We ran PET-OMat-S (machine-learned potential) on B2 CoAl [Pm-3m] (+1% biaxial strain in the (001) plane) and found that its E_strain is 1.840 meV atom⁻¹ and its mean biaxial stress (tension positive) is 2.581 GPa.
We ran PET-OMat-S (machine-learned potential) on rutile VO2 ((110)-plane biaxial strain: +2.4%) (remark: doubtful: it relaxed to a cell whose proportions differ from the given one's by over 8%) and found that its E_strain is 18.52 meV atom⁻¹ and its mean biaxial stress (tension positive) is 11.46 GPa.
When La2TaSbO8 [Cm] (+2% biaxial strain in the (010) plane) is calculated with vdW-DF-cx (remark: doubtful: it includes the strain energy of another functional's geometry), the E_strain is 7.141 meV atom⁻¹.
When K2ClBr [C2/m] (+4.5% shear, axes [100] and [010]) is calculated with PET-OMAD-S (machine-learned potential), the E_strain is 2.917 meV atom⁻¹ and the τ_shear is 0.640 GPa.
We ran PBE+D3(BJ) on a sheet of Sb2Te3 (biaxial in-plane strain ε = -3%) and found that its E_strain is 15.57 meV atom⁻¹ and its average in-plane stress (tensile positive) is -2.715 N/m.
We ran MACE-MPA-0 (machine-learned potential) on YLuAl2O6 [P-3m1] ((10-10)-plane biaxial strain: +1%) and found that its E_strain is 1.888 meV atom⁻¹ and its mean biaxial stress (tension positive) is 2.568 GPa.
When bcc W ((001)-plane biaxial strain: -4.5%) is calculated with EAM (force field), the E_strain is 112.2 meV atom⁻¹ and the mean biaxial stress (tension positive) is -24.32 GPa.
We ran r²SCAN on Cd4SSe2Te [P3m1] ((0001)-plane biaxial strain: -0.5%) and found that its E_strain is 0.504 meV atom⁻¹ and its mean biaxial stress (tension positive) is -0.412 GPa.
When SiGe [P3m1] (+1% biaxial strain in the (0001) plane) is calculated with MACE-MPA-0 (machine-learned potential), the E_strain is 2.378 meV atom⁻¹ and the mean biaxial stress (tension positive) is 1.714 GPa.
We ran SevenNet-0 (machine-learned potential) on LaYAl2O6 [I-42m] ((001)-plane biaxial strain: -1.5%) and found that its E_strain is 4.665 meV atom⁻¹ and its mean biaxial stress (tension positive) is -4.766 GPa.
We ran GFN1-xTB (tight binding) on Si5Ge2Sn3 [R3m] ((0001)-plane biaxial strain: -4.5%) and found that its E_strain is 26.52 meV atom⁻¹ and its mean biaxial stress (tension positive) is -2.797 GPa.
When 18R-ZnS [R3m] (+1.5% biaxial strain in the (0001) plane, other dimensions held) is calculated with GGA-PBE, the E_strain is 4.192 meV atom⁻¹ and the mean biaxial stress (tension positive) is 2.374 GPa.